DFT results

| formula | space group | functional | energy of mixing from In2Al2BP5 and In2Al2BAs5 in the Cm structure [meV/atom] |
|---|---|---|---|
| In2Al2BAs2P3 | Cm | r²SCAN | -13.18 |